{"compound": "2H-MoTe2", "space_group": "P63/mmc", "system": "Pt on Mo's site", "method": "DD-RSH-CAM", "distance from the Pt atom to its nearest neighbour, Te (charge +1) [Å]": 2.66, "displacement of the Pt atom from the lattice site (charge +1) [Å]": 0.33, "distance from the Pt atom to its nearest neighbour, Te (charge 0) [Å]": 2.66, "displacement of the Pt atom from the lattice site (charge 0) [Å]": 0.30, "distance from the Pt atom to its nearest neighbour, Te (charge -1) [Å]": 2.66, "displacement of the Pt atom from the lattice site (charge -1) [Å]": 0.12}